a-InGaZnO (In:Ga:Zn = 1:2:1), O atom (bonded to 3 In and 1 Zn; 3.56 Å from the defect) at interstitial H (charge -1; as a hydroxyl; nearest metals In at 2.5 Å, Zn at 2.6 Å, In at 2.7 Å, In at 2.7 Å and Zn at 2.8 Å) | r2SCAN (remark: such values missed their lab check; a learned potential made the glass; it may ionize in a larger cell; metals trap two of the electrons, and in HSE06 such forms are almost never as stable as charge +1; includes a lasting rearrangement of the glass) | oxygen-17 quadrupolar coupling C_Q: 3.45 MHz | electric field gradient asymmetry parameter: 0.52
Ni(tmeda)Cl₂* + Al(C₂H₅)₂* → Ni(tmeda)Cl* + Al(C₂H₅)₂Cl* over Al-terminated NiAl(100), tmeda: tetramethylethylenediamine | RPBE//rev-vdW-DF2 (remark: further bonds break past the saddle) | activation energy E_a (reference: reactants adsorbed separately): 0.52 eV
gas-phase protolysis Ru(Me-amd)2(CO)2 + HCl → Ru(Me-amd)Cl(CO)2 + HMe-amd, HMe-amd: N,N'-dimethylacetamidine, Me-amd: N,N'-dimethylacetamidinate | PBE0-D3(BJ) on a saddle from the learned potential OrbMol-v2 (remark: not checked against measurements; DFT didn't confirm this saddle) | electronic energy of the transition state for step 1 of 2 on the singlet pathway relative to the separated reactants: -8.1 kJ/mol
a-Y₂O₃, one N2 molecule, at one cell's bottleneck, in a ring of 4 Y and 4 O atoms, centred 1.4 Å from the nearest atom of the undisturbed glass, closest contact N to O 2.30 Å | transition-state theory on r2SCAN+rVV10 (remark: not checked against measurements; a learned potential made the glass; bonds of the glass change; one of the path's saddles is unconfirmed, so the barrier may be too low; a lower path may be missing; uncertain by an order of magnitude or more; a real film may be far more permeable) | decimal logarithm of the permeability P (mol m⁻¹ s⁻¹ Pa⁻¹) of that simulation cell in the dilute-gas limit at 25 °C: -72.7 | decimal logarithm of the permeability P (mol m⁻¹ s⁻¹ Pa⁻¹) of that simulation cell in the dilute-gas limit at 200 °C: -51.7 | decimal logarithm of the permeability P (mol m⁻¹ s⁻¹ Pa⁻¹) of that simulation cell in the dilute-gas limit at 400 °C: -40.9